First-principles data

| formula | system | functional | remark | reaction energy per molecule (from the uncoated surface and the gas, negative if favourable) [eV] | reaction energy per area (from the uncoated surface and the gas, negative if favourable) [eV/nm²] |
|---|---|---|---|---|---|
| Ge(111), with one H on each top Ge atom | ordered monolayer of the alkyne C6H10 (Ge-H* + R-C≡CH → Ge-CH=CHR*, R = butyl), 3.61 molecules per nm², 1 per cell | rev-vdW-DF2 | not checked against measurements | -2.15 | -7.8 |